Formula, Symmetry, Theory, Result
bismuth palladium oxide (Bi2PdO4), Pbca, r2SCAN meta-GGA, ⟨q_Bader⟩(Bi) 1.86 e; ⟨q_Bader⟩(Pd) 0.84 e; ⟨q_Bader⟩(O) -1.14 e
SrCu9Sn4, I4/mcm, r2SCAN meta-GGA, ⟨q_Bader⟩(Sr) 1.41 e; ⟨q_Bader⟩(Cu) -0.17 e; ⟨q_Bader⟩(Sn) 0.02 e
thallium zirconium sulfide (Tl2ZrS3), P21/m, r²SCAN+rVV10, ⟨q_Bader⟩(Tl) 0.61 e; ⟨q_Bader⟩(Zr) 2.18 e; ⟨q_Bader⟩(S) -1.13 e
Ca2La3Pd4, P21/c, r2SCAN meta-GGA, ⟨q_Bader⟩(Ca) 1.35 e; ⟨q_Bader⟩(La) 1.27 e; ⟨q_Bader⟩(Pd) -1.63 e
AgOCN, P21/m, r²SCAN+rVV10, ⟨q_Bader⟩(Ag) 0.65 e; ⟨q_Bader⟩(C) 2.07 e; ⟨q_Bader⟩(O) -1.26 e; ⟨q_Bader⟩(N) -1.47 e
Mg2PtZn intermetallic, Cmcm, r2SCAN meta-GGA, ⟨q_Bader⟩(Mg) 1.56 e; ⟨q_Bader⟩(Pt) -2.82 e; ⟨q_Bader⟩(Zn) -0.31 e
Mo3Mn8Ru, P3m1, r2SCAN meta-GGA, ⟨q_Bader⟩(Mo) 0.22 e; ⟨q_Bader⟩(Mn) 0.01 e; ⟨q_Bader⟩(Ru) -0.70 e
UCr6P4, P-6m2, r2SCAN meta-GGA, ⟨q_Bader⟩(U) 1.43 e; ⟨q_Bader⟩(Cr) 0.71 e; ⟨q_Bader⟩(P) -1.43 e
barium tungsten oxide (Ba3W2O9), R-3m, r2SCAN meta-GGA, ⟨q_Bader⟩(Ba) 1.63 e; ⟨q_Bader⟩(W) 3.06 e; ⟨q_Bader⟩(O) -1.22 e
La2Fe, C2/m, r2SCAN meta-GGA, ⟨q_Bader⟩(La) 0.62 e; ⟨q_Bader⟩(Fe) -1.25 e
tantalum carbide (Ta3C), Pmmn, r2SCAN meta-GGA, ⟨q_Bader⟩(Ta) 0.68 e; ⟨q_Bader⟩(C) -2.04 e
BiAl(PO4)2, C2/m, r2SCAN meta-GGA, ⟨q_Bader⟩(Bi) 2.16 e; ⟨q_Bader⟩(Al) 2.62 e; ⟨q_Bader⟩(P) 3.89 e; ⟨q_Bader⟩(O) -1.57 e
Y2Pd4P3, I-4m2, r2SCAN meta-GGA, ⟨q_Bader⟩(Y) 1.83 e; ⟨q_Bader⟩(Pd) -0.44 e; ⟨q_Bader⟩(P) -0.63 e
C18H10Br2Cl4N2, P21/c, r²SCAN+rVV10, ⟨q_Bader⟩(C) 0.11 e; ⟨q_Bader⟩(H) 0.15 e; ⟨q_Bader⟩(N) -1.25 e; ⟨q_Bader⟩(Br) -0.11 e; ⟨q_Bader⟩(Cl) -0.20 e
lithium samarium oxide (LiSmO2), P21/c, r2SCAN meta-GGA, ⟨q_Bader⟩(Li) 0.88 e; ⟨q_Bader⟩(Sm) 2.12 e; ⟨q_Bader⟩(O) -1.50 e
Ba2Cu2US5, C2/m, r2SCAN meta-GGA, ⟨q_Bader⟩(Ba) 1.48 e; ⟨q_Bader⟩(Cu) 0.46 e; ⟨q_Bader⟩(U) 2.04 e; ⟨q_Bader⟩(S) -1.19 e
CGd2Ge2Sc2, I4/mmm, r2SCAN meta-GGA, ⟨q_Bader⟩(Gd) 1.57 e; ⟨q_Bader⟩(Sc) 1.60 e; ⟨q_Bader⟩(Ge) -2.08 e; ⟨q_Bader⟩(C) -2.17 e
La5YP6, C2/m, r²SCAN+rVV10, ⟨q_Bader⟩(La) 1.71 e; ⟨q_Bader⟩(Y) 1.88 e; ⟨q_Bader⟩(P) -1.74 e
NaAlSiO4, Pca21, r2SCAN meta-GGA, ⟨q_Bader⟩(Na) 0.89 e; ⟨q_Bader⟩(Al) 2.58 e; ⟨q_Bader⟩(Si) 3.33 e; ⟨q_Bader⟩(O) -1.70 e
CsLiHfSe3, Cmcm, r²SCAN+rVV10, ⟨q_Bader⟩(Cs) 0.80 e; ⟨q_Bader⟩(Li) 0.86 e; ⟨q_Bader⟩(Hf) 2.12 e; ⟨q_Bader⟩(Se) -1.26 e
Br2Cl2KNbO, C2, r²SCAN+rVV10, ⟨q_Bader⟩(K) 0.85 e; ⟨q_Bader⟩(Nb) 2.51 e; ⟨q_Bader⟩(O) -1.05 e; ⟨q_Bader⟩(Br) -0.53 e; ⟨q_Bader⟩(Cl) -0.62 e
Cl2I4TiTl2, C2/m, r²SCAN+rVV10, ⟨q_Bader⟩(Tl) 0.67 e; ⟨q_Bader⟩(Ti) 1.87 e; ⟨q_Bader⟩(I) -0.49 e; ⟨q_Bader⟩(Cl) -0.62 e
palladium indium silicide (Pd2InSi), Pmmn, r2SCAN meta-GGA, ⟨q_Bader⟩(Pd) -0.72 e; ⟨q_Bader⟩(In) 0.57 e; ⟨q_Bader⟩(Si) 0.88 e
C26H20B2F8N8Pd, P-1, r²SCAN+rVV10, ⟨q_Bader⟩(Pd) 0.90 e; ⟨q_Bader⟩(B) 2.51 e; ⟨q_Bader⟩(C) 0.16 e; ⟨q_Bader⟩(N) -0.71 e; ⟨q_Bader⟩(H) 0.12 e; ⟨q_Bader⟩(F) -0.87 e